We ran r2SCAN molecular dynamics on the recoil ejection of SiBr from the surface of Si(100)-(2×1):H surface (one H per dimer atom) after substitution of Br for H at 6.8 sites/nm² (single trajectory, recoil energy 16.44 eV, whole SiBr group kicked along the outward surface normal, 3 Si–Si bonds to the surface, group's Si atom 2.10 Å below the topmost atom, 1.18 nm² cell, 0 K) and found that its spin magnetic moment within the atom-centered spheres of the SiBr at 9.62 fs into the trajectory is 0.00 μ_B, its spin magnetic moment within the atom-centered spheres of the SiBr at 19.75 fs into the trajectory is 0.00 μ_B, its spin magnetic moment within the atom-centered spheres of the SiBr at 30.22 fs into the trajectory is 0.00 μ_B, its spin magnetic moment within the atom-centered spheres of the SiBr at 43.05 fs into the trajectory is 0.22 μ_B, its spin magnetic moment within the atom-centered spheres of the SiBr at 54.62 fs into the trajectory is 0.14 μ_B and its spin magnetic moment within the atom-centered spheres of the SiBr at 66.84 fs into the trajectory is 0.12 μ_B.